DFT results

We ran DFT (r2SCAN) on Ni substituting for Si at the (131) twin boundary in C54 TiSi2 (1.37 solute atoms per nm², with a the shortest axis and c the longest) and found that its shortest Ni-Si distance is 2.32 Å, its shortest Ni-Ti distance is 2.52 Å, its Bader charge of the Ni solute is -0.68 e and its expansion normal to the boundary, relative to the clean one is -0.04 Å.